{"compound": "CuMg6Ni11O18", "space_group": "P-1, triclinic", "method": "r²SCAN+U", "shear modulus [GPa]": 111, "elastic modulus [GPa]": 279}
{"compound": "Hg (mercury)", "space_group": "Fm-3m, cubic", "expt.": "Hg (rhombohedral A10, R-3m): density = 14.193 g/cm³ (234 K); Hg (solid, R-3m): cohesive energy = 68 kJ/mol", "method": "r²SCAN+rVV10", "mass density [g/cm3]": 13.50, "crystal binding energy relative to isolated atoms [eV per atom]": 0.73, "total density of states (TDOS) at E_F [per eV per atom]": 0.338}
{"compound": "Re3TcC2", "space_group": "Pmn21, orthorhombic", "method": "DFT (PBEsol)", "bulk modulus [GPa]": 416}
{"compound": "PtTe5", "space_group": "P2/m, monoclinic", "method": "r²SCAN+rVV10", "formation enthalpy [eV per atom]": -0.17}